compound & symmetry & system & functional & result \\
\hline
monoclinic arsenious oxide & P21, monoclinic & Zn_{i} center & the study of a defect (r2SCAN+rVV10, against HSE06's band edges) & ΔH_f of the defect at E_F = E_VBM + E_g/2 in its most favorable growth limit 2.84 eV; ΔE_f of the interstitial (E_F at mid-gap, μ of the pure element) 1.36 eV \\
zincblende indium monoantimonide & - & O_{i} center & the study of a defect (r2SCAN, against HSE06's band edges) & ΔH_f of the defect at E_F = E_VBM + E_g/2 in its most favorable growth limit 1.37 eV; ΔE_f of the interstitial (E_F at mid-gap, μ of the pure element) -1.38 eV \\
8-manganese tetraphosphide & - & Nb_{Mn} center & the study of a defect (r2SCAN, against HSE06's band edges) & ΔH_f of the defect at E_F = E_VBM + E_g/2 in its most favorable growth limit 2.02 eV; ΔH_f of the defect at E_F = E_VBM + E_g/2 on its energetically preferred site, in its most favorable growth limit 2.02 eV \\
SiO2 & Cm & Al on Si's site & the study of a defect (r2SCAN, against HSE06's band edges, with one trapped carrier's self-interaction removed) & ΔH_f of the defect at E_F = E_VBM + E_g/2 in its most favorable growth limit 0.84 eV \\
Zn2Sn2SbP3 & C2 & interstitial Cu & the study of a defect (r2SCAN+rVV10, against HSE06's band edges) & ΔH_f of the defect at E_F = E_VBM + E_g/2 in its most favorable growth limit 1.25 eV; ΔE_f of the interstitial (E_F at mid-gap, μ of the pure element) 1.25 eV \\
cubic scandium gallium oxide Sc3Ga5O12 & Ia-3d, cubic & Ca_{Sc} center & the study of a defect (r2SCAN, against HSE06's band edges, with one trapped carrier's self-interaction removed) & ΔH_f of the defect at E_F = E_VBM + E_g/2 in its most favorable growth limit -0.54 eV; ΔH_f of the defect at E_F = E_VBM + E_g/2 on its energetically preferred site, in its most favorable growth limit -0.54 eV \\
orthorhombic GaCuTeSe & I212121, orthorhombic & Au_{Cu} center & the study of a defect (r2SCAN+rVV10, against HSE06's band edges) & ΔH_f of the defect at E_F = E_VBM + E_g/2 in its most favorable growth limit 0.47 eV \\
Hg3ZnS4 & P-43m & interstitial K & the study of a defect (r2SCAN+rVV10, against HSE06's band edges) & ΔH_f of the defect at E_F = E_VBM + E_g/2 in its most favorable growth limit 1.09 eV; ΔE_f of the interstitial (E_F at mid-gap, μ of the pure element) -1.09 eV \\
ZnTe & P6422 & Ag on Zn's site & the study of a defect (r2SCAN+rVV10, against HSE06's band edges) & ΔH_f of the defect at E_F = E_VBM + E_g/2 in its most favorable growth limit -0.06 eV \\
CdZnGe2P4 & I-4 & Ni on Ge's site & the study of a defect (r2SCAN, against HSE06's band edges) & ΔH_f of the defect at E_F = E_VBM + E_g/2 in its most favorable growth limit 1.67 eV; ΔH_f of the defect at E_F = E_VBM + E_g/2 on its energetically preferred site, in its most favorable growth limit 1.65 eV \\
tetragonal Be2GeSiN4 & I-4, tetragonal & As_{Si} center & the study of a defect (r2SCAN, against HSE06's band edges, with one trapped carrier's self-interaction removed) & ΔH_f of the defect at E_F = E_VBM + E_g/2 in its most favorable growth limit 1.59 eV \\
monoclinic SiSeS & P21/c, monoclinic & Cl_{S} center & the study of a defect (r2SCAN+rVV10, against HSE06's band edges) & ΔH_f of the defect at E_F = E_VBM + E_g/2 in its most favorable growth limit 1.50 eV \\
zinc-blende GaN & F-43m & interstitial Na & the study of a defect (r2SCAN, against HSE06's band edges) & ΔH_f of the defect at E_F = E_VBM + E_g/2 in its most favorable growth limit 3.88 eV; ΔE_f of the interstitial (E_F at mid-gap, μ of the pure element) 3.71 eV \\
rhombohedral As2Te2S & R-3m, rhombohedral & H_{i} center & the study of a defect (r2SCAN+rVV10, against HSE06's band edges) & ΔH_f of the defect at E_F = E_VBM + E_g/2 in its most favorable growth limit 1.20 eV \\
monoclinic Ca6Ge2O & P21/c, monoclinic & Co_{i} center & the study of a defect (r2SCAN, against HSE06's band edges) & ΔH_f of the defect at E_F = E_VBM + E_g/2 in its most favorable growth limit 1.73 eV; ΔE_f of the interstitial (E_F at mid-gap, μ of the pure element) 1.73 eV \\
monoclinic HgAg2GeTe3S & Cm, monoclinic & Pd_{Ag} center & the study of a defect (r2SCAN+rVV10, against HSE06's band edges) & ΔH_f of the defect at E_F = E_VBM + E_g/2 in its most favorable growth limit 1.15 eV \\
monoclinic ZnCu2SiTe3S & Cm, monoclinic & Ga_{Si} center & the study of a defect (r2SCAN, against HSE06's band edges) & ΔH_f of the defect at E_F = E_VBM + E_g/2 in its most favorable growth limit -0.04 eV; ΔH_f of the defect at E_F = E_VBM + E_g/2 on its energetically preferred site, in its most favorable growth limit -0.04 eV \\
tetragonal Ga2SiS & I-42d, tetragonal & Mg_{Ga} center & the study of a defect (r2SCAN, against HSE06's band edges) & ΔH_f of the defect at E_F = E_VBM + E_g/2 in its most favorable growth limit 1.83 eV \\
trigonal gallium aluminum oxide Ga2Al4O9 & P-3c1, trigonal & N_{i} center & the study of a defect (r2SCAN, against HSE06's band edges) & ΔH_f of the defect at E_F = E_VBM + E_g/2 in its most favorable growth limit 7.51 eV; ΔE_f of the interstitial (E_F at mid-gap, μ of the pure element) 6.48 eV \\
monoclinic magnesium zinc sulfide Mg2ZnS3 & Cc, monoclinic & Ag_{Zn} center & the study of a defect (r2SCAN, against HSE06's band edges, with one trapped carrier's self-interaction removed) & ΔH_f of the defect at E_F = E_VBM + E_g/2 in its most favorable growth limit 0.34 eV \\
Lu2Mo4O15 & P21/c & interstitial P & the study of a defect (r2SCAN, against HSE06's band edges) & ΔH_f of the defect at E_F = E_VBM + E_g/2 in its most favorable growth limit 3.88 eV; ΔE_f of the interstitial (E_F at mid-gap, μ of the pure element) -1.24 eV \\
monoclinic Al2Ge2O7 & C2/c, monoclinic & Ni_{i} center & the study of a defect (r2SCAN, against HSE06's band edges) & ΔH_f of the defect at E_F = E_VBM + E_g/2 in its most favorable growth limit 1.33 eV; ΔE_f of the interstitial (E_F at mid-gap, μ of the pure element) 1.22 eV \\
Ca3MgO4 & Cmmm & interstitial Mn & the study of a defect (r2SCAN, against HSE06's band edges) & ΔH_f of the defect at E_F = E_VBM + E_g/2 in its most favorable growth limit 2.38 eV; ΔE_f of the interstitial (E_F at mid-gap, μ of the pure element) 2.38 eV \\
orthorhombic calcium aluminum antimonide Ca5Al2Sb6 & Pbam, orthorhombic & H_{i} center & the study of a defect (r2SCAN+rVV10, against HSE06's band edges) & ΔH_f of the defect at E_F = E_VBM + E_g/2 in its most favorable growth limit 1.30 eV \\
cubic lanthanum gallium garnet & Ia-3d, cubic & Zn_{i} center & the study of a defect (r2SCAN, against HSE06's band edges, with one trapped carrier's self-interaction removed) & ΔH_f of the defect at E_F = E_VBM + E_g/2 in its most favorable growth limit 1.06 eV; ΔE_f of the interstitial (E_F at mid-gap, μ of the pure element) 0.80 eV \\
orthorhombic TaBa3As3O & Pnma, orthorhombic & Ru_{Ta} center & the study of a defect (r2SCAN+rVV10, against HSE06's band edges) & ΔH_f of the defect at E_F = E_VBM + E_g/2 in its most favorable growth limit 2.78 eV; ΔH_f of the defect at E_F = E_VBM + E_g/2 on its energetically preferred site, in its most favorable growth limit 2.78 eV \\
Sn2GeSi & I-42d & interstitial H & the study of a defect (r2SCAN, against HSE06's band edges) & ΔH_f of the defect at E_F = E_VBM + E_g/2 in its most favorable growth limit 1.85 eV \\
cubic ordered GaSb0.25As0.75 & P-43m, cubic & Co_{i} center & the study of a defect (r2SCAN+rVV10, against HSE06's band edges) & ΔH_f of the defect at E_F = E_VBM + E_g/2 in its most favorable growth limit 1.86 eV; ΔE_f of the interstitial (E_F at mid-gap, μ of the pure element) 1.70 eV \\
cubic ordered Hg0.75Cd0.25Te & P-43m, cubic & Cd_{i} center & the study of a defect (r2SCAN+rVV10, against HSE06's band edges) & ΔH_f of the defect at E_F = E_VBM + E_g/2 in its most favorable growth limit 0.61 eV; ΔE_f of the interstitial (E_F at mid-gap, μ of the pure element) -0.10 eV \\
monoclinic CdAg2SiSe3S & Cm, monoclinic & N_{S} center & the study of a defect (r2SCAN+rVV10, against HSE06's band edges) & ΔH_f of the defect at E_F = E_VBM + E_g/2 in its most favorable growth limit 2.50 eV; ΔH_f of the defect at E_F = E_VBM + E_g/2 on its energetically preferred site, in its most favorable growth limit 2.50 eV \\
orthorhombic lutetium molybdate & - & Fe_{Lu} center & the study of a defect (r2SCAN, against HSE06's band edges) & ΔH_f of the defect at E_F = E_VBM + E_g/2 in its most favorable growth limit 0.38 eV \\
Bi3Al5O12 & Ia-3d & V on Bi's site & the study of a defect (r2SCAN, against HSE06's band edges) & ΔH_f of the defect at E_F = E_VBM + E_g/2 in its most favorable growth limit 2.40 eV; ΔH_f of the defect at E_F = E_VBM + E_g/2 on its energetically preferred site, in its most favorable growth limit 2.40 eV \\